Computed values

With GGA-PBEsol, we obtain for a (112̄0)-oriented surface of Ga₃NAs₂ [P3m1, #156] (5.6 Å film) a surface energy of 0.48 J m⁻².

With GGA-PBE, we obtain for a (112̄0)-oriented surface of delafossite CuInO₂ (10.1 Å film) a surface energy of 0.82 J m⁻².

Calculations on the (010) surface of HfZrO4 [Pc] (5.2 Å film) with rev-vdW-DF2 (remark: doubtful: it includes the strain energy of another functional's geometry) yield a surface energy of 1.41 J m⁻².

With DFT-LDA, we obtain for a (110)-oriented surface of bcc Nb (11.7 Å film) (remark: doubtful: it includes the strain energy of another functional's geometry) a surface energy of 2.41 J m⁻². Experiment gives Nb (Im-3m) a mean surface energy of 2.1 J/m² (high temperature, printed temperature unit doubtful).

Calculations on the (100) surface of W3Mo2 [C2/m] (13.0 Å film) with EAM (force field) yield a surface energy of 3.01 J m⁻².

Calculations on a (112̄0)-oriented surface of Hg₃S₂Te [P3m1, #156] (8.5 Å film) with PBE+D3(BJ) (remark: doubtful: it includes the strain energy of another functional's geometry) yield a surface energy of 0.25 J m⁻².

With PET-OMat-S (machine-learned potential), we obtain for the (010) surface of CoPt2Ni2 [Imm2] (5.4 Å film) a surface energy of 2.19 J m⁻².

With GGA-PBE, we obtain for a (112̄0)-oriented surface of ordered AgCl₀.₅Br₀.₅ [R3̄m, #166] (4.1 Å film) a surface energy of 0.04 J m⁻².

Calculations on a (101̄0)-oriented surface of delta′-NbN [P6₃/mmc, #194] (5.1 Å film) with PET-OMAD-S (machine-learned potential) yield a surface energy of 1.85 J m⁻².

With r²SCAN, we obtain for the (010) surface of In4GaAs5 [Imm2] (10.8 Å film) a surface energy of 0.59 J m⁻².

Calculations on a (112̄0)-oriented surface of L11 PtCu [R3̄m, #166] (9.5 Å film) with MEAM (force field) yield a surface energy of 1.95 J m⁻².

With PBE+rVV10L, we obtain for a (001)-oriented surface of face-centered cubic Tc (11.6 Å film) (remark: doubtful: it includes the strain energy of another functional's geometry) a surface energy of 3.39 J m⁻².

Calculations on the (010) surface of MgCdZn2O4 [Amm2] (3.9 Å film) with GGA-PBEsol yield a surface energy of 2.63 J m⁻².

Calculations on the (110) surface of TaC [F-43m] (8.5 Å film) with PET-MAD-S 1.6 (machine-learned potential) yield a surface energy of 2.50 J m⁻². In the lab, TaC (phase not stated) shows a mean surface energy of 1.29 J/m² (1373 K).

With GGA-PBEsol, we obtain for the (110) surface of Rb4HCl3 [P4/mmm] (12.9 Å film) a surface energy of 0.10 J m⁻².

Calculations on a (100)-oriented surface of V₂RuCoGe₂ [Pmn2₁, #31] (7.6 Å film) with DFT-LDA (remark: doubtful: it includes the strain energy of another functional's geometry) yield a surface energy of 2.18 J m⁻².

Calculations on a (100)-oriented surface of Ru₂GaP [P2₁, #4] (14.3 Å film) with GGA-PBEsol (remark: doubtful: it includes the strain energy of another functional's geometry) yield a surface energy of 2.35 J m⁻².

Calculations on a (001)-oriented surface of Fe [Fm3̄m, #225] (13.6 Å film) with EAM (force field) yield a surface energy of 1.57 J m⁻². In the lab, Fe (Im-3m) shows a mean surface energy of 2 J/m².

With GGA-PBEsol, we obtain for a (111)-oriented surface of Cu3Au-type Ni₃Pt (4.2 Å film) a surface energy of 2.10 J m⁻².

With PET-OMAD-S (machine-learned potential), we obtain for a (112̄0)-oriented surface of Cd₂HgSeTe₂ [P3m1, #156] (4.5 Å film) a surface energy of 0.20 J m⁻².

With r²SCAN, we obtain for a (010)-oriented surface of ordered Mg₀.₂₅Cd₀.₇₅O [Amm2, #38] (12.9 Å film) a surface energy of 0.87 J m⁻².

Calculations on a (001)-oriented surface of InCl [Cmcm, #63] (11.2 Å film) with GGA-PBEsol yield a surface energy of 0.17 J m⁻².

With SevenNet-l3i5 (machine-learned potential), we obtain for the (11-20) surface of Li2HfF6 [P-31m] (7.5 Å film) a surface energy of 0.85 J m⁻².

With vdW-DF-cx, we obtain for a (101̄0)-oriented surface of TiPdGe [P6̄2m, #189] (9.5 Å film) (remark: doubtful: it includes the strain energy of another functional's geometry) a surface energy of 2.12 J m⁻².

Calculations on a (112̄0)-oriented surface of Co₂NiSi₆ [P3̄m1, #164] (3.8 Å film) with GGA-PBEsol yield a surface energy of 1.79 J m⁻².

With GGA-PBE, we obtain for the (100) surface of LaSbTe [P4/nmm] (10.9 Å film) (remark: doubtful: it includes the strain energy of another functional's geometry) a surface energy of 0.77 J m⁻².

With GGA-PBE, we obtain for a (112̄0)-oriented surface of TiAl [P6̄m2, #187] (8.5 Å film) (remark: doubtful: it includes the strain energy of another functional's geometry) a surface energy of 1.50 J m⁻².

Calculations on a (100)-oriented surface of TiSi [Cmmm, #65] (10.9 Å film) with GGA-PBEsol yield a surface energy of 1.73 J m⁻².

Calculations on a (110)-oriented surface of Nb₄TiN₅ [I4/mmm, #139] (4.4 Å film) with GGA-PBE yield a surface energy of 1.07 J m⁻².

Calculations on a (010)-oriented surface of PtGe₂ [Pnnm, #58] (9.3 Å film) with PET-OMat-S (machine-learned potential) yield a surface energy of 0.92 J m⁻².

Calculations on a (100)-oriented surface of Li₂Mg [Cmcm, #63] (12.2 Å film) with SevenNet-l3i5 (machine-learned potential) yield a surface energy of 0.37 J m⁻².

With GGA-PBE, we obtain for the (110) surface of zinc-blende CdTe [F-43m] (16.1 Å film) a surface energy of 0.25 J m⁻².